First-principles data

With r²SCAN, we obtain for Sc3Al2InN6 [Cm] (remark: doubtful) a formation energy referenced to the C2/m phases of Sc₅InN₆ and Al₅InN₆ of 67.32 meV per atom. Calculations on CdMg₃Zn₂Se₆ [P3m1] with vdW-DF-cx yield a hole conductivity effective mass (directional harmonic mean) of 0.480 m0 and a formation energy referenced to the P3m1 phases of CdZn₅Se₆ and CdMg₅Se₆ of 11.89 meV per atom. With GGA-PBE, we obtain for a sheet of HfSe2 [P63/mmc] (2 layers) an IP of 6.07 eV. Calculations on Li4OI2 [I4/mmm] with PBE+D3(BJ) yield an a-axis lattice constant of 4.032 Å, a unit-cell parameter c of 14.83 Å, a density of 4.100 g/cm3, a mean nearest-neighbour distance of 2.194 Å and a mean layer spacing of 7.415 Å. Calculations on the (010) surface of TaNbP4 [Cm] (8.1 Å film) with GGA-PBEsol yield a computed band gap Eg of 0.00 eV. With LDA, we obtain for a neutral Sb interstitial in GaAlAsSb [P3m1] (under -2% of biaxial strain in the (0001) plane (on the ordered crystal's own axes), 36-atom cell, from the pure elements) (remark: doubtful) an energy of formation of 2.89 eV. With r²SCAN, we obtain for RuNiSnSi (100) [Pmn2₁] (film thickness 3.7 Å) a specific surface energy of 1.36 J/m^2. With rVV10, we obtain for C40 WSi₂ (remark: doubtful: it includes the strain energy of another functional's geometry) an E_f of -0.12 eV per atom. Measurements on WSi2 (I4/mmm) find a formation enthalpy of -94.1 kJ/mol (298 K). Calculations on Si on the Ge site in CaPd₂Ge₂ [I4/mmm] (at a (001) biaxial strain of -1.5% (ordered structure's axes), site fraction 1/10) with GGA-PBE yield a substitutional energy of -0.25 eV. Calculations on the (0001) surface of geikielite (MgTiO3) [R-3] (9.2 Å film) with GGA-PBEsol yield a specific surface energy of 1.12 J/m^2. Calculations on Ge on the Bi site (site 2 of 3) in Bi₃SbTe₆ [R3m] (1 out of 12) with LDA yield a computed maximum bandgap in the neighbourhood of the Fermi energy of 0.243 eV and a computed energy gap between occupied and unoccupied states of 0.000 eV. Calculations on LiCdO₂ (11-20) [R-3m] (film thickness 8.0 Å) with MACE-MPA-0 (machine-learned potential) yield a specific surface energy of 0.78 J/m^2. With r²SCAN, we obtain for the (10-10) surface of 4H-ZnS [P63mc] (13.3 Å film) an E_vac − E_CBM of 3.77 eV. In experiments on ZnS (cubic, F-43m), the electron affinity is 3.9 eV (298 K). With LDA, we obtain for KMgAs [P4/nmm] a computed band gap Eg of 1.07 eV. With GGA-PBE, we obtain for a neutral Ti monovacancy (site 1 of 3) in Ti₃IrSi₄ [Pm] (32-atom host supercell) a density of electronic states g(E) within roughly 0.4 eV on either side of the Fermi level of 0.559 states/eV per atom. Calculations on Se on the Br site in VBrCl [Cm] (1 out of 12) with vdW-DF2 yield a computed maximum bandgap in the neighbourhood of the Fermi energy of 1.225 eV and a computed energy gap between occupied and unoccupied states of 0.078 eV. With PBE+D3(BJ), we obtain for the (100) surface of InAl2P2As [Imm2] (6.0 Å film) (remark: doubtful: it includes the strain energy of another functional's geometry) a specific surface energy of 1.00 J/m^2. With GGA-PBE, we obtain for Pb₂OFCl (110) [Cmme] (film thickness 5.3 Å) an IP of 5.48 eV. Calculations on Ti2ZrCN2 [P3m1] with GGA-PBEsol yield an E_f of -1.58 eV per atom. Calculations on Co2Cu [I4/mmm] with EAM (force field) yield an elastic stiffness coefficient c44 of 94.49 GPa, a Poisson's ratio (Hill) of 0.324, a vL (polycrystal) of 5.166 km/s, a transverse sound velocity vt of the polycrystalline aggregate of 2.638 km/s and a Debye temperature from elastic constants of 391.5 K. Calculations on D03 Fe₃Co [Fm-3m] with GGA-PBE yield an a-axis lattice constant of 5.708 Å, a density of 8.088 g/cm3, a mean nearest-neighbour distance of 2.472 Å and a shortest interatomic distance d_min of 2.472 Å. With HSE06@PBE, we obtain for ZnO (10-10) (film thickness 5.6 Å) a computed lowest direct bandgap of 2.983 eV. In the lab, bulk ZnO (adamantine, P63mc) shows a band gap of 3.3 eV (300 K). Calculations on Sn on the Nb site in ordered Ta₀.₅Nb₀.₅C [Pmma] (1 out of 8) with RPBE yield a density of electronic states g(E) within roughly 0.4 eV on either side of the Fermi level of 0.381 states/eV per atom. With SevenNet-0 (machine-learned potential), we obtain for Si5Ge7N16 [P1] an E_f of -0.54 eV per atom.